Computed values

crystal; case; method; remark; vertical level above valence band of monolayer MoS2 (charge +1 to +2) [eV]; relaxation energy after the vertical transition (charge +1 to +2) [eV]; mass-weighted displacement ΔQ between the charge states (+2/+1) [amu^½ Å]
O vacancy near the interface of amorphous HfO2 on monolayer MoS2; 3.0 Å into the amorphous HfO2 from interface 2, at a site bonded to 4 Hf; HSE06+D3(BJ); "one site in one model; one charge is only metastable; a nearby site is lower; a lower state of another sort isn't counted; a lower structure may be missing; this method missed its lab check; includes rebonding"; 1.16; 1.53; 10.5